[r²SCAN] Cu2ZnGeSe2S2 in C2: bulk modulus K = 75 GPa
[r²SCAN+rVV10] BiBr2F in #71: bulk modulus K = 23 GPa
[r²SCAN+D4] AlSb24As7S48 in #8: bulk modulus K = 22 GPa
[r²SCAN+U] GdCu6O8Cl in Fm-3m: bulk modulus K = 151 GPa
[r²SCAN] tungsten pentoxide in #10: bulk modulus K = 208 GPa
[r²SCAN] MnSrSi2 in #63: bulk modulus K = 64 GPa
[r²SCAN+rVV10] Al2Si2O7 in #15: bulk modulus K = 148 GPa
[r²SCAN+rVV10] Sn4In6CdSr3 in #71: bulk modulus K = 42 GPa